| Crystal | Case | Method | Remark | Result |
|---|---|---|---|---|
| GaMe adsorbed on bare Cu(111) | coverage 1.14 per nm², intact | r2SCAN+rVV10 | this method missed its lab check | adsorption energy (negative if bound) -2.80 eV |
| wurtzite GaN with Lu on 16.7% of the cation sites | (0001) film at -2% biaxial strain, one quasi-random Ga40Lu8N48 cell, uniform polarization reversal through the layered hexagonal structure | HSE06 on r2SCAN+rVV10 geometries | - | computed band gap (at the transition state) 2.96 eV |
| reactant complex for MoOCl₄(g) + Si(OH)(CH₃)(OSiH₃)₂(g) → MoO(OSi(CH₃)(OSiH₃)₂)Cl₃(g) + HCl(g) | singlet; second reactant: a molecular model of a silanol beside a methyl; surface modeled: a low-k organosilicate | ωB97X-D3(BJ) | - | entropy at 298 K and 1 bar relative to the separated reactants -190.4 J/(mol K); total Hirshfeld charge on the first reactant's atoms -0.05 e |
| (10-10)-plane 180° domain wall of wz-Al₀.₅₇₄Mg₀.₂₁₃Hf₀.₂₁₃N | inversion domain boundary of zigzag IDB* type, one randomly generated alloy arrangement with 216 sites | HSE06 on r2SCAN+rVV10 geometries | not checked against measurements | wall energy 177 mJ/m²; mean barrier for the wall to move one step, held flat 237 mJ/m² |
| gas-phase DI channel e⁻ + AlHF₂ → 2e⁻ + AlF₂⁺ + H | - | B2GP-PLYP-D3(BJ)//ωB97X-D3(BJ) | not checked against measurements | thermochemical threshold energy at 0 K 12.23 eV |
| a-In–Ga–Zn–O with cation ratio In:Ga:Zn = 3:1:2 | In atom (neighbours O at 2.07, 2.10, 2.11, 2.21 and 2.41 Å; nearest metal Zn at 3.01 Å; 2.28 Å from the defect) at an O vacancy (charge +1; the missing O was bonded to 4 In; nearest metals In at 1.9 Å, In at 2.2 Å, In at 2.3 Å, In at 2.4 Å and Ga at 3.4 Å) | HSE06 on r2SCAN geometries | a learned potential made the glass; it may ionize in a larger cell | net s spin on the atom (in its PAW sphere) 0.005 electrons; net p spin on the atom (in its PAW sphere) 0.002 electrons; net d spin on the atom (in its PAW sphere) 0.003 electrons |
| tetragonal (P42/nmc) ZrO2 with In on 3.12% of the cation sites and Ta on 3.12% of the cation sites | stress-free, one quasi-random Zr30InTaO64 cell | r2SCAN+rVV10 | - | effective coordination number of In 6.1; mean bond length of In 2.180 Å; effective coordination number of Zr 6.6; mean bond length of Zr 2.153 Å; effective coordination number of Ta 4.6; mean bond length of Ta 1.948 Å |
| gaseous CoH2F | name: fluorodihydridocobalt | PBE0-D3(BJ)//ωB97X-D3(BJ) | not checked against measurements; a ground state's spin is unsure; a species has a lower, rearranged form; a structure keeps a stray imaginary mode | adiabatic electron affinity 3.30 eV |
| amorphous InGaZnO4 (cooled at 3 K/ps) | Ga atom (bonded to 4 O; 3.65 Å from the defect) at an O vacancy (charge 0; the missing O was bonded to 2 Ga and 2 Zn; nearest metals Ga at 1.5 Å, Zn at 1.8 Å, Zn at 1.9 Å, Ga at 2.4 Å and Zn at 3.5 Å) | HSE06 on r2SCAN geometries | such values missed their lab check; a learned potential made the glass | quadrupole coupling C_Q of ⁷¹Ga 4.3 MHz |
| amorphous HfO₂ with 6.7×10¹⁴ OH/cm² | reaction O-H* + HfCp2Me2 → O-Hf(C5H5)Me2* + CpH (HfCp2Me2 = bis(cyclopentadienyl)dimethylhafnium) at a full inhibitor layer of acetylacetone (enol) (bound by Hacac + OH* → C5H7O2* + H2O; 3.3 per nm²), 1.19 nm² supercell, gas pressure 10 Pa | transition-state theory on optB88-vdW//r2SCAN+rVV10 | not checked against measurements; from a constrained structure, not a true saddle; one patch of a glass that a learned potential made; the final products' energy is unknown; with estimated vibrations | log10 of the net rate per site in s⁻¹, ignoring competing reactions (150 °C) -43.2; log10 of the net rate per site in s⁻¹, ignoring competing reactions (250 °C) -35.5; log10 of the net rate per site in s⁻¹, ignoring competing reactions (350 °C) -30.2 |
| trifluoroacetylacetone (enol) adsorbed on bare Mo(110) | non-dissociative adsorption, θ = 0.89 nm⁻² | rev-vdW-DF2 | - | shortest bond from adsorbate C to surface Mo 2.17 Å |
| the reaction CoCl* + H* → Co* + HCl* on Co/Si-terminated CoSi2(110) | - | harmonic transition-state theory on r2SCAN+rVV10//rev-vdW-DF2 | the same calculation in rev-vdW-DF2 missed its lab check on barriers | log10 of the forward rate constant in s⁻¹ (200 °C, per site at unit coverages) 3.7; log10 of the forward rate constant in s⁻¹ (300 °C, per site at unit coverages) 5.3; log10 of the forward rate constant in s⁻¹ (400 °C, per site at unit coverages) 6.5; log10 of the backward rate constant in s⁻¹ (300 °C, per site at unit coverages) 11.3 |